DFT results

[r2SCAN] interstitial carbon at the coincidence-lattice interface between Si-terminated NiSi2(111) and Si-terminated 3C-SiC(111), most stable interstitial site, one solute atom per 1.13 nm², matched at 9:13 surface cells, rotated by 13.9°, SiC strained by 2.9% and 2.9% (remark: not checked against measurements; an idealized interface, with no sites tried inside the SiC): energy of the segregated solute minus that of the solute at an interstitial site in bulk NiSi2 = -1.87 eV
[RPBE] interstitial N at the metastable form of the coincidence interface of Si-terminated NiSi2(111) with N-terminated TiN(111), one solute atom per 0.88 nm², matched at 7:12 surface cells, rotated by 10.9°, TiN strained by -2.8% and -2.8% (remark: not checked against measurements; an idealized interface, with no sites tried inside the TiN; the clean interface may be only metastable): ground-state-site segregation energy from an interstitial site in bulk NiSi2 (negative if energetically favourable) = -1.54 eV
[RPBE] interstitial C at the Σ5 (210)[001] STGB in CaF2-type NiSi2, one solute atom per 1.30 nm² (remark: not checked against measurements): ground-state-site segregation energy from an interstitial site in bulk NiSi2 (negative if energetically favourable) = -2.45 eV